First-principles data

AlN in the layered hexagonal phase constrained to stay flat, with As replacing 4.17% of the anions, Al₄₈N₄₆As₂ supercell, cell shape and volume relaxed to zero stress / r2SCAN+rVV10 / effective coordination number (ECN) of Al 4.6 / average bond length of Al 1.958 Å / effective coordination number (ECN) of N 4.7 / average bond length of N 1.954 Å / effective coordination number (ECN) of As 4.8 / average bond length of As 2.332 Å
Mg/Hf co-doped rocksalt Al₀.₆₇Sc₀.₃₃N with 4.17% Mg and 4.17% Hf on the cation sites, zero pressure, one Al₂₈Sc₁₆Hf₂Mg₂N₄₈ SQS / r2SCAN+rVV10 / effective coordination number (ECN) of Al 5.8 / average bond length of Al 2.080 Å / effective coordination number (ECN) of Sc 5.9 / average bond length of Sc 2.170 Å / effective coordination number (ECN) of Mg 5.8 / average bond length of Mg 2.177 Å
Al₀.₆₇Sc₀.₃₃N in the flat-layer P6_3/mmc-type hexagonal structure (planarity imposed), with Ca on 2.08% and Si on 2.08% of cation sites, zero pressure, one Al₃₀Sc₁₆SiCaN₄₈ SQS / r2SCAN+rVV10 / effective coordination number (ECN) of Al 4.6 / average bond length of Al 1.978 Å / effective coordination number (ECN) of Sc 4.8 / average bond length of Sc 2.112 Å / effective coordination number (ECN) of Ca 4.9 / average bond length of Ca 2.254 Å